Computed values

At the r2SCAN level, the (01-1) surface of GeV2O6 (P-1) (ending in half a plane of O over VO) shows a work function φ of 6.03 eV.

At the r2SCAN level, the (10-10) hexagonal TmPtP surface (No. 187) (outermost layer P, subsurface Pt) shows a work function φ of 5.34 eV.

According to r2SCAN, the (10-11) hexagonal GdZnTl surface (No. 194) (outermost layer Zn, subsurface Tl) has a work function φ of 3.81 eV.

According to r2SCAN, the (0001) rhombohedral Sc4PtZn2Ga surface (No. 166) (outermost layer half a layer of Zn, subsurface Sc) has a work function φ of 3.71 eV.

At the r2SCAN level, the (110) tetragonal Y2Pd2In surface (No. 127) (outermost layer half a layer of In, subsurface Y) shows a work function φ of 3.84 eV.

At the r2SCAN level, the (20-1) surface of Sr2InAl3 (Cm) (ending in Sr over Al and Al) shows a work function φ of 2.80 eV.

At the r2SCAN level, the (001) orthorhombic NdNi4Si surface (No. 65) (outermost layer Ni2Si, subsurface NdNi2) shows a work function φ of 4.96 eV.

At the r2SCAN level, the (112) orthorhombic YWN2 surface (No. 62) (outermost layer N, subsurface N and YW) shows a work function φ of 3.87 eV.

At the r2SCAN level, the (001) tetragonal Sr2Bi2Ti2OF2 surface (No. 139) (outermost layer Bi, subsurface Ti2O) shows a work function φ of 4.77 eV.

At the r2SCAN level, the (0001) rhombohedral Fe7Co surface (No. 166) (outermost layer Fe, subsurface Co) shows a work function φ of 4.09 eV.

According to r2SCAN, the (11-1) monoclinic silver(II,III) oxide surface (No. 14) (outermost layer O (out of AgO), subsurface Ag (out of AgO) and O) has a work function φ of 6.17 eV.

At the r²SCAN+rVV10 level, the (100) anti-Th3P4-type Pr4Bi3 surface (outermost layer half a layer of Pr, subsurface 2 Bi) shows a work function φ of 3.43 eV.